Formula & Case & Functional & Remark & Result \\
\hline
aqueous cleavage of the Si-H bond of Si(OSiH3)2(SiH3)-H (a cluster model of silicon's native oxide) by water & 3 additional explicit water molecules, pure water, associative mechanism & PBE0-D3(BJ)/SMD//B3LYP-D4 & this method missed its lab check & Gibbs energy barrier at 25 °C (largest rise from the reactants or any minimum reached first) 86.7 kJ/mol; log10 of the Eyring rate per bond in s⁻¹ (25 °C, in pure water) -2.4 \\
the aqueous cleavage of the Si-N bond of Si(NHSiH3)(NH2)2-NH2 (a cluster model of silicon nitride) by water (helped by H3PO4) & 3 further explicit waters, etchant at 1 mol/L, associative path & PBE0-D3(BJ)/SMD//B3LYP-D4 & this method missed its lab check; ωB97M-V's Si-N barriers are far below those from measured etch rates & Gibbs energy barrier at 25 °C (largest rise from the reactants or any minimum reached first) 29.9 kJ/mol; log10 of the Eyring rate per bond in s⁻¹ (25 °C, 1 mol/L of etchant) 7.6 \\
the aqueous cleavage of the Sn-O bond of Sn(OH)3-OSn(OH)3 (a cluster model of SnO2) by F⁻ & 1 further explicit water, etchant at 1 mol/L, a path on which the metal first binds the new group & r²SCAN-D4/SMD//B3LYP-D4 & this method missed its lab check; the metal has fewer neighbors than in many solids, so may react far more easily than its film; the metal may hold too few waters; with so few waters the separated reactants lie too high, so the etchant seems too reactive; ωB97M-V's barriers on metals are below measured ones; forms with a further bridge, which can be much lower, were left out & Gibbs energy barrier at 25 °C (largest rise from the reactants or any minimum reached first) 65.2 kJ/mol; log10 of the Eyring rate per bond in s⁻¹ (25 °C, 1 mol/L of etchant) 1.4 \\
Si–O bond cleavage in Si(OSiH3)2(OH)-OSiH3 (SiO2 cluster model) by HF with HCl in aqueous solution & explicit solvation by 3 extra waters, 1 molar etchant in preassociated form, associative channel & ωB97M-V/C-PCM//B3LYP-D4 & this method missed its lab check & Gibbs energy barrier at 25 °C (largest rise from the reactants or any minimum reached first) 68.8 kJ/mol; log10 of the Eyring rate per bond in s⁻¹ (25 °C, 1 mol/L of preassociated etchant) 0.7 \\
aqueous cleavage of the Hf-O bond of Hf(OH)3-OZr(OH)3 (a cluster model of doped or mixed HfO2) by HCl & 3 additional explicit water molecules, 1 M preassociated etchant, incoming ligand binds to the metal first & r²SCAN-D4/SMD//B3LYP-D4 & this method missed its lab check; the metal has fewer neighbors than in many solids, so may react far more easily than its film; the metal may hold too few waters; ωB97M-V's barriers on metals are below measured ones; forms with a further bridge, which can be much lower, were left out & Gibbs energy barrier at 25 °C (largest rise from the reactants or any minimum reached first) 70.2 kJ/mol; log10 of the Eyring rate per bond in s⁻¹ (25 °C, 1 mol/L of preassociated etchant) 0.5 \\
breaking of the Si–O bond in the SiO2 model compound Si(OH)2F-OSi(OH)3 by HF combined with ethanoic acid under aqueous conditions & explicit solvation by 3 extra waters, 1 molar etchant in preassociated form, associative channel & PBE0-D3(BJ)/SMD//B3LYP-D4 & this method missed its lab check & Gibbs energy barrier at 25 °C (largest rise from the reactants or any minimum reached first) 38.5 kJ/mol; log10 of the Eyring rate per bond in s⁻¹ (25 °C, 1 mol/L of preassociated etchant) 6.1 \\
Ge–H bond-breaking reaction of GeH(SiH3)(OH)–H, a cluster model for SiGe, with OH⁻(aq) & 3 additional explicit waters, etchant concentration 1 mol/L, associative mechanism, alternative to the lowest-energy path located & r²SCAN-D4/SMD//B3LYP-D4 & this method missed its lab check; ωB97M-V's barriers for Ge and SiGe are far above those from measured etch rates & Gibbs energy barrier at 25 °C (largest rise from the reactants or any minimum reached first) 91.5 kJ/mol \\
the aqueous cleavage of the Si-F bond of Si(SiH3)3-F (a cluster model of silicon after a halogen's etch) by OH⁻ & no further explicit waters, etchant at 1 mol/L, associative path & r²SCAN-D4/SMD//B3LYP-D4 & this method missed its lab check; with so few waters the separated reactants lie too high, so the etchant seems too reactive & Gibbs energy barrier at 25 °C (largest rise from the reactants or any minimum reached first) 31.5 kJ/mol; log10 of the Eyring rate per bond in s⁻¹ (25 °C, 1 mol/L of etchant) 7.3 \\
aqueous-phase scission of the indium–oxygen bond in In(OH)2(H2O)-OIn(OH)2(H2O) (a molecular model for In2O3) by HCl & 3 extra explicit H2O, [etchant] = 1 M (pre-associated), not the lowest path found, metal first coordinates the incoming group & r²SCAN-D4/SMD//B3LYP-D4 & this method missed its lab check; the metal has fewer neighbors than in many solids, so may react far more easily than its film; the metal may hold too few waters; ωB97M-V's barriers on metals are below measured ones; forms with a further bridge, which can be much lower, were left out & Gibbs energy barrier at 25 °C (largest rise from the reactants or any minimum reached first) 39.3 kJ/mol \\
the aqueous cleavage of the Si-N bond of Si(OSiH3)2(OH)-NHSiH3 (a cluster model of silicon oxynitride) by OH⁻ & 3 further explicit waters, etchant at 1 mol/L, associative path & ωB97M-V/SMD//B3LYP-D4 & this method missed its lab check; ωB97M-V's Si-N barriers are far below those from measured etch rates & Gibbs energy barrier at 25 °C (largest rise from the reactants or any minimum reached first) 46.8 kJ/mol; log10 of the Eyring rate per bond in s⁻¹ (25 °C, 1 mol/L of etchant) 4.6; log10 of the second-order Eyring rate constant per bond in L mol⁻¹ s⁻¹ (25 °C, dilute limit) 6.1 \\
Si-Si scission by H2O(l) (Si model cluster: Si(OH)F2-SiH3) & alternative associative route rather than the lowest found, in neat water with 3 additional explicit waters & ωB97M-V/SMD//B3LYP-D4 & this method missed its lab check & Gibbs energy barrier at 25 °C (largest rise from the reactants or any minimum reached first) 96.0 kJ/mol \\
reaction Si(SiH3)3-SiH3 + HF (Si-Si cleavage, aqueous, Si cluster model) & 3 additional explicit H₂O, etchant at 1 mol L⁻¹, associative reaction path & ωB97M-V/SMD//B3LYP-D4 & this method missed its lab check & Gibbs energy barrier at 25 °C (largest rise from the reactants or any minimum reached first) 142.1 kJ/mol; log10 of the Eyring rate per bond in s⁻¹ (25 °C, 1 mol/L of etchant) -12.1; log10 of the second-order Eyring rate constant per bond in L mol⁻¹ s⁻¹ (25 °C, dilute limit) -12.1 \\
OH⁻-mediated Si–N bond breaking in the Si(NH2)(OH)2-N(SiH3)2 cluster model of silicon nitride in water & 3 additional explicit H₂O, etchant at 1 mol L⁻¹, associative reaction path & LC-ωPBE-D3(BJ)/SMD//B3LYP-D4 & this method missed its lab check; ωB97M-V's Si-N barriers are far below those from measured etch rates & Gibbs energy barrier at 25 °C (largest rise from the reactants or any minimum reached first) 54.4 kJ/mol; log10 of the Eyring rate per bond in s⁻¹ (25 °C, 1 mol/L of etchant) 3.3 \\
aqueous cleavage of the P-O bond of PO(OH)2-OSi(OH)3 (a cluster model of phosphosilicate glass) by water (helped by H3PO4) & 3 additional explicit waters, etchant concentration 1 mol/L, associative mechanism, alternative to the lowest-energy path located & r²SCAN-D4/SMD//B3LYP-D4 & this method missed its lab check & Gibbs energy barrier at 25 °C (largest rise from the reactants or any minimum reached first) 116.1 kJ/mol \\
H3O⁺-assisted cleavage of the Si–O bond by H3PO4 in water for the Si(OH)F2-OSiH3 cluster model of SiO2 & explicit solvation by 3 extra waters, 1 molar etchant in preassociated form, associative channel & LC-ωPBE-D3(BJ)/SMD//B3LYP-D4 & this method missed its lab check & Gibbs energy barrier at 25 °C (largest rise from the reactants or any minimum reached first) 55.8 kJ/mol; log10 of the Eyring rate per bond in s⁻¹ (25 °C, 1 mol/L of preassociated etchant) 3.0 \\
OH⁻-mediated Si–N bond breaking in the Si(NHSiH3)F2-NHSiH3 cluster model of silicon nitride in water & 3 additional explicit waters, etchant concentration 1 mol/L, associative mechanism, alternative to the lowest-energy path located & ωB97M-V/C-PCM//B3LYP-D4 & this method missed its lab check; ωB97M-V's Si-N barriers are far below those from measured etch rates & Gibbs energy barrier at 25 °C (largest rise from the reactants or any minimum reached first) 54.2 kJ/mol \\
Si-N bond breaking by OH⁻ (aqueous, SiO_xN_y cluster model Si(OSiH3)(NH2)2-NHSiH3) & 3 additional explicit waters, etchant concentration 1 mol/L, associative mechanism, alternative to the lowest-energy path located & ωB97M-V/SMD//B3LYP-D4 & this method missed its lab check; ωB97M-V's Si-N barriers are far below those from measured etch rates & Gibbs energy barrier at 25 °C (largest rise from the reactants or any minimum reached first) 58.0 kJ/mol \\
the aqueous cleavage of the Si-O bond of Si(OSi(OH)3)2F-OSi(OH)3 (a cluster model of SiO2) by water & 3 further explicit waters, in pure water, associative path & r²SCAN-D4/SMD//B3LYP-D4 & this method missed its lab check & Gibbs energy barrier at 25 °C (largest rise from the reactants or any minimum reached first) 63.2 kJ/mol; log10 of the Eyring rate per bond in s⁻¹ (25 °C, in pure water) 1.7 \\
aqueous cleavage of the Si-F bond of Si(OSiH3)2(OH)-F (a cluster model of fluorinated SiO2) by water & alternative associative route rather than the lowest found, in neat water with 3 additional explicit waters & LC-ωPBE-D3(BJ)/SMD//B3LYP-D4 & this method missed its lab check & Gibbs energy barrier at 25 °C (largest rise from the reactants or any minimum reached first) 73.4 kJ/mol \\
the aqueous cleavage of the Si-O bond of Si(OSiH3)(CH3)2-OSiH3 (a cluster model of a low-k organosilicate) by water (helped by H3PO4) & 3 further explicit waters, etchant at 1 mol/L, direct path with no adduct & PBE0-D3(BJ)/SMD//B3LYP-D4 & this method missed its lab check & Gibbs energy barrier at 25 °C (largest rise from the reactants or any minimum reached first) 102.5 kJ/mol; log10 of the Eyring rate per bond in s⁻¹ (25 °C, 1 mol/L of etchant) -5.2 \\
the aqueous cleavage of the Sc-O bond of ScF2(H2O)-OSc(OH)2(H2O) (a cluster model of Sc2O3) by F⁻ & 3 further explicit waters, etchant at 1 mol/L, a path on which the metal first binds the new group & r²SCAN-D4/SMD//B3LYP-D4 & this method missed its lab check; the metal has fewer neighbors than in many solids, so may react far more easily than its film; the metal may hold too few waters; ωB97M-V's barriers on metals are below measured ones; forms with a further bridge, which can be much lower, were left out & Gibbs energy barrier at 25 °C (largest rise from the reactants or any minimum reached first) 47.6 kJ/mol; log10 of the Eyring rate per bond in s⁻¹ (25 °C, 1 mol/L of etchant) 4.5 \\
H3PO4-mediated Si–N bond cleavage in the Si(NH2)2F-NH2 cluster model of SiN_x in water & 3 additional explicit H₂O, etchant at 1 mol L⁻¹, associative reaction path & LC-ωPBE-D3(BJ)/SMD//B3LYP-D4 & this method missed its lab check; ωB97M-V's Si-N barriers are far below those from measured etch rates & Gibbs energy barrier at 25 °C (largest rise from the reactants or any minimum reached first) 49.7 kJ/mol; log10 of the Eyring rate per bond in s⁻¹ (25 °C, 1 mol/L of etchant) 4.1 \\
aqueous-phase scission of the indium–arsenic bond in In(OH)2(H2O)-AsH2 (a molecular model for InAs) by HBr & 3 additional explicit water molecules, 1 M preassociated etchant, incoming ligand binds to the metal first & ωB97M-V/C-PCM//B3LYP-D4 & this method missed its lab check; the metal has fewer neighbors than in many solids, so may react far more easily than its film; the metal may hold too few waters; ωB97M-V's barriers on metals are below measured ones & Gibbs energy barrier at 25 °C (largest rise from the reactants or any minimum reached first) 117.8 kJ/mol; log10 of the Eyring rate per bond in s⁻¹ (25 °C, 1 mol/L of preassociated etchant) -7.8 \\
Si-Si scission by H2O(l) (Si model cluster: SiH(SiH3)2-SiH3) & adduct-free direct route in pure H₂O, 3 explicit waters in addition to the reactants & r²SCAN-D4/SMD//B3LYP-D4 & this method missed its lab check & Gibbs energy barrier at 25 °C (largest rise from the reactants or any minimum reached first) 138.1 kJ/mol; log10 of the Eyring rate per bond in s⁻¹ (25 °C, in pure water) -11.4 \\